crystal	symmetry	case	method	remark	result
added nitrogen atom in amorphous Ti37Al27C36	-	in one cell, at the most stable site, with nearby atoms Al 1.93, Ti 2.08, Ti 2.10, Ti 2.17, Ti 2.24, Ti 2.25 Å away, without zero-point energy	r2SCAN	not checked against measurements; a learned potential made the glass	E_sol (most stable site, per atom, vs. N2 gas) -2.62 eV
hydroxylated m-HfO2(-111) (2.3 terminal OH and 2.3 μ-OH per nm²)	-	band of the O-H stretch of hydrogen-bonded OH bonded to two Hf (2 modes per cell) at the reacting site before the step O-H* + HfBr4 → O-HfBr3* + HBr, slab model with a cell area of 1.3 nm²	r2SCAN+rVV10	such values missed their lab check in r2SCAN+rVV10	intensity-weighted harmonic frequency ΣI_iω_i/ΣI_i 3110 cm⁻¹; harmonic band position after H → D exchange 2269 cm⁻¹
SiHCl3 adsorbed on the hydrogen-terminated Si0.5Ge0.5(100) surface with a (2×1) dimer reconstruction and a single H on each dimer atom	-	molecularly adsorbed at 0.82 per nm²	r2SCAN+rVV10	one random arrangement of the alloy	shortest nonbonded Si···H distance between adsorbate Si and surface H 2.97 angstrom; largest change in Si–Cl bond distance upon adsorption 0.004 angstrom; largest change in Si–H bond distance upon adsorption 0.003 angstrom
amorphous SiO2 (1.4 free OH nm⁻²)	-	one impact of a neutral 5 eV H atom, target at 0 K, bombarded at normal incidence, line of incidence 0.34 Å from O (0.6 Å below the surface) and 1.46 Å from Si (1.2 Å below), depth zero at the highest host atom, negative on the vacuum side	r2SCAN molecular dynamics	one trajectory, not a mean; a learned potential made the glass	slab KE at t = 12.4 fs 0.79 eV; slab KE at t = 14.7 fs 0.69 eV; slab KE at t = 17 fs 0.56 eV; slab KE at t = 19.3 fs 0.49 eV; slab KE at t = 60.6 fs 0.41 eV
free-standing brookite TiO2(100) slab with 8 cation layers	-	bare slab, Miller indices for a 9.2 × 5.4 × 5.1 Å cell	r2SCAN+rVV10	not checked against measurements; these methods wrongly put other TiO2 phases below rutile	E − E_bulk(rutile, P42/mnm) 283.0 meV per cation; total energy of the uncleaved crystal relative to that of bulk rutile (space group P42/mnm) -15.8 meV per cation
tetragonal Ag2SrSi2	I4/mmm, No. 139	monocrystalline with (001) top facet, current flow in the plane of that facet and normal to [100], zero surface specularity	r2SCAN + a Boltzmann size-effect model	not checked against measurements; its bulk resistivity comes from a calculation that missed its lab check	295 K resistivity of a square nanowire, 5 nm × 5 nm cross-section 48.0 μΩ·cm; 295 K resistivity of a square nanowire, 10 nm × 10 nm cross-section 29.7 μΩ·cm; 295 K resistivity of a square nanowire, 20 nm × 20 nm cross-section 20.3 μΩ·cm
amorphous In-Ga-Zn-O (In:Ga:Zn = 1:2:1)	-	O atom (bonded to 2 In, 1 Ga and 1 Zn; 2.99 Å from the defect) at an O vacancy holding two H (charge +2; as one H on metal and a hydroxyl; the missing O was bonded to 2 In, 1 Ga and 1 Zn; nearest metals Zn at 2.0 Å, Ga at 2.1 Å, In at 2.5 Å, In at 2.9 Å and Ga at 3.2 Å)	r2SCAN	such values missed their lab check; a learned potential made the glass	¹⁷O quadrupole coupling C_Q (eQV_zz/h) 2.15 MHz; asymmetry ηQ of the quadrupole coupling tensor 0.47
SnCl4 on Ru(0001) with every fcc hollow filled by H	-	molecularly adsorbed at 0.99 per nm²	r2SCAN+rVV10	-	Bader charge on the adsorbate (net, positive for electron loss) -0.02 e; work function change upon adsorption -0.05 eV
the gas-phase dissociative electron attachment e⁻ + ZrF3(OH) → ZrF2(OH)⁻ + F	-	-	PBE0-D3(BJ)//ωB97X-D3(BJ)	not checked against measurements	thermochemical onset at 0 K 5.92 eV
the reaction CH3C(CH2)C(CH2)CH2* → CH2C(CH2)C(CH2)CH2* + H* on Al-terminated RuAl(100)	-	-	optB88-vdW//rev-vdW-DF2	the same calculation in rev-vdW-DF2 missed its lab check; the barrier may be too low, as DFT didn't follow the whole path	intrinsic activation energy of the surface step, from the adsorbed reactant 0.94 eV
amorphous indium gallium oxide with an atomic In:Ga ratio of 1:5	-	Ga atom (bonded to 4 O at 1.85 Å), defect-free, melt-quenched sample 2	r2SCAN with semicore states	such values missed their lab check; a learned potential made the glass	⁷¹Ga quadrupole coupling constant (C_Q) 18.3 MHz
amorphous In-Ga-Zn oxide (In:Ga:Zn = 4:2:3)	-	Ga atom (bonded to 4 O at 1.83 to 1.90 Å) (the lower in coupling of 2 such), defect-free, quenched sample 3	r2SCAN	such values missed their lab check; a learned potential made the glass; the sign means little, as η is near 1	⁷¹Ga quadrupole coupling constant (C_Q) 8.4 MHz; asymmetry ηQ of the quadrupole coupling tensor 1
O adsorbed on clean Cu(100), coverage 1.0 nm⁻²	-	in-plane supercell area: 1.01 nm2	rev-vdW-DF2//r2SCAN+rVV10	r2SCAN+rVV10 missed its lab check on level shifts	work function 4.86 eV; work function shift with respect to the unmodified surface 0.10 eV
β-Si3N4(0001) with 6.0 NH2 and 6.0 NH per nm²	-	etch step (*N)2(*NH)SiF + HF(g) + H2O(g) → (*N)2SiF2···*NH2 + H2O(g) (HF adding across the Si-N back bond (to *NH), with H2O as the proton's relay), 1.50 nm² cell	r2SCAN+rVV10	-	d(Si–F) of the new bond in the product 1.70 angstrom; d(N–H) of the new bond in the product 1.05 angstrom
isolated neutral Ti–Cd diatomic system	-	lowest-lying state found, classical elastic scattering, repulsive part of the interaction, Cd initially at rest, vs. Ti lab kinetic energy	scalar-relativistic r2SCAN	not checked against measurements	nuclear stopping power per unit atomic number density at 143 eV 256 eV Å²; nuclear stopping power per unit atomic number density at 428 eV 462 eV Å²; nuclear stopping power per unit atomic number density at 1426 eV 833 eV Å²; nuclear stopping power per unit atomic number density at 4277 eV 1290 eV Å²
gaseous LaO	-	name: lanthanum monoxide	ωB97M-V without VV10//ωB97X-D3(BJ)	-	permanent electric dipole moment 3.74 D
amorphous GeS2	-	reaction Ge-S + HF → Ge-F + H-S of one molecule with one Ge-S bond, at one 2.35 Å bond picked for a low transition state, with the attacked Ge bonded to 2 S, and the leaving S to 2 Ge at an angle of 83° to the bond	r2SCAN+rVV10	barely checked against measurements; a learned potential made the glass; probably about 0.2 eV too low, to judge by coupled cluster on molecules; the attacked bond doesn't fully break	relative TS energy ΔETS (w.r.t. the gas-phase reactant and guest-free glass) 0.01 eV; activation barrier ΔE‡ referenced to the molecule's most stable precursor state at the bond 0.31 eV
gas-phase reaction HfCp(OtBu)3 → HfCp(OtBu)2 + OtBu	-	-	PBE0-D3(BJ)	not checked against measurements	bond strength as the dissociation enthalpy at T = 298 K 456.5 kJ/mol; ΔS_rxn at 298 K and 1 bar 198 J/(mol K)
gas-phase dissociative ionization e⁻ + GaH2(NHtBu) → GaH2 + NHtBu⁺ (rearranged) + 2 e⁻	-	-	r2SCAN-D4//ωB97X-D3(BJ)	not checked against measurements	thermochemical onset at 0 K 8.56 eV
the reaction CH3CHC* → CH2CHC* + H* on Ni/Si-terminated NiSi(111)	-	-	optB88-vdW//rev-vdW-DF2	not checked against measurements	surface reaction energy ΔE, each adsorbate in its own cell -0.06 eV
polar orthorhombic (space group No. 29) HfO2 co-substituted with Gd (12.5% of cation sites) and Ge (6.25% of cation sites) plus compensating O-site vacancies (3.12% of O sites)	-	cell relaxed to zero stress, single Hf26Gd4Ge2O62 SQS, lowest-energy polarization inversion path found with no imposed uniformity, 32 f.u.	HSE06 on r2SCAN+rVV10 geometries	4f levels left out	calculated electronic band gap (at the transition state) 4.80 eV
Ga_int inside the layer in free-standing GaSe monolayer	-	-	rev-vdW-DF2	the same atoms are lower as another defect; not checked against measurements	formation energy for q = 0 with μ_Ga = E(bulk Ga) 2.41 eV; E_form of the neutral defect, Ga-rich 2.41 eV; E_form of the neutral defect, Se-rich 3.47 eV
Mo(PhEt)2 adsorbed on Mo(110)	-	PhEt: ethylbenzene	detailed balance with unit sticking on rev-vdW-DF2	this method missed its lab check on binding energies	log10(k_des/s⁻¹) at 200 °C -5.5; log10(k_des/s⁻¹) at 300 °C -1.3; log10(k_des/s⁻¹) at 400 °C 1.5
the gas-phase reaction [SnI4]2 → 2 SnI4	-	-	CCSD(T)//PBE0-D3(BJ)	the dimer is a loose pair	enthalpy of dissociation at 298 K 20.9 kJ/mol
gas-phase dissociation SiH2(OSiMe3) → SiH2 + OSiMe3	-	-	CCSD(T)//ωB97X-D3(BJ)	not checked against measurements	bond strength (BDE, 0 K) 4.54 eV
elementary step CoHCl* + H* → CoCl* + H2* on Al/Co-terminated CoAl(110)	-	-	optB88-vdW//rev-vdW-DF2	this method puts whole depositions too far uphill; the program warned about an electronic state	surface reaction energy ΔE, each adsorbate in its own cell 0.99 eV
gallium(III) arsenide (GaAs)	-	Hf_Ga center, total magnetic moment 0 μB for q = +1 and 1 μB for q = 0	HISS	such values missed their lab check	relaxation energy in charge state +1, from the equilibrium geometry of charge state 0 0.09 eV; Huang–Rhys S of the final charge state +1 after a vertical transition at the geometry of charge state 0 4.2; 1D effective phonon energy ħΩ, charge +1, +1/0 CCD 19 meV; relaxation energy in charge state 0, from the equilibrium geometry of charge state +1 0.09 eV; Huang–Rhys S of the final charge state 0 after a vertical transition at the geometry of charge state +1 4.1; 1D effective phonon energy ħΩ, charge 0, +1/0 CCD 20 meV
gas-phase ion-pair formation e⁻ + RhCp(chd) → Rh(chd)⁺ + Cp⁻ + e⁻	-	chd: 1,3-cyclohexadiene	B2GP-PLYP-D3(BJ)//ωB97X-D3(BJ)	not checked against measurements	thermochemical onset at 0 K 8.72 eV
barium-doped HfO2 in the polar Pca2_1 phase, Ba on 6.25% of cation sites with compensating V_O on 3.12% of O sites	-	zero pressure, single Hf30Ba2O62 SQS realization, uniform (no nucleation or domain walls) switching via Pbcm with through-plane O displacement past the cations	PBEsol	not checked against measurements	energy barrier for polarization reversal 137.7 meV per formula unit; energy of the switched state referenced to the as-built state, dopants staying on the same sites 0.0 meV per formula unit; Ps = ΔP/2 along the c axis 61.6 μC/cm²
elemental silicon (Si)	-	Cl_Si center, charge +2, spin 1/2, about C2v symmetry, nucleus: Si with 4 Si at 2.35 to 2.36 Å, 5.68 Å from the atom with the most spin, mean of 4 alike	r2SCAN on HSE06 geometries	-	atomic spin population (Voronoi partitioning) 0.010 electrons
beta-Ga2O3	C2/m	vacancy of Ga, on the Ga site with 4 O neighbours at a mean 1.84 Å, net spin 3 μB at charge +2 and 2 μB at charge +1	HSE06	the same atoms are lower as another defect; the spin is unsure; such values missed their lab check	1D effective phonon energy ħΩ, charge +2, +2/+1 CCD 31 meV; relaxation energy in charge state +1, from the equilibrium geometry of charge state +2 1.50 eV; Huang–Rhys S of the final charge state +1 after a vertical transition at the geometry of charge state +2 39; 1D effective phonon energy ħΩ, charge +1, +2/+1 CCD 34 meV; PL FWHM (0 K, electron capture, initial charge +2) 0.63 eV
4H-SiC (P63mc) with Ga on 2.08% of the C sites (1.0×10²¹ cm⁻³)	-	periodic array of neutral dopants, site beside 4 Si (hexagonal), at the undoped r2SCAN lattice, site symmetry 3m, no spin-orbit coupling	HSE06 on r2SCAN geometries	not checked against measurements; another form is close in energy, and other methods may prefer it	band velocity relative to the undoped band's (corrected for the array's band folding, valence band, at the level that one hole per dopant would reach) 0.78; spectral weight kept by the valence band after unfolding, at the nominal EF for one hole per dopant 73 %; share of the band on Ga (valence band, at the level that one hole per dopant would reach) 1.1 %; share of the band on the replaced atom before doping (valence band, at the level that one hole per dopant would reach) 1.6 %